Co$_2$AlSi (space group Fm$\bar{3}$m), (111) slab, Co termination above Si by r²SCAN => work function 4.05 eV
Mg$_2$Pd$_3$Cu (space group P$\bar{3}$m1), (10$\bar{1}$0) slab, MgPd termination above PdCu by r²SCAN => work function 3.87 eV
Y$_2$Cr$_2$Si$_2$C (space group C2/m), (20$\bar{1}$) slab, Y termination above C by r²SCAN => work function 2.51 eV
Co$_3$FeS$_4$ (space group P$\bar{4}$3m), (100) slab, a half layer of Co termination above 2 S by r²SCAN => work function 5.08 eV
FeCoAl (space group P3m1), (10$\bar{1}$0) slab, a half layer of FeAl termination above CoAl by r²SCAN => work function 4.50 eV
Hf3Zn3N (space group Fd-3m), (100) surface, ending in 4 Hf over Hf by r²SCAN => work function 3.66 eV
YPd$_5$As (space group P4/mmm), (100) slab, a half layer of YPd$_2$ termination above Pd$_3$As by r²SCAN => work function 3.97 eV
Mg$_5$Zn (space group P4/mmm), (001) slab, Mg termination above Mg, Mg, Mg and Zn by r²SCAN => work function 3.74 eV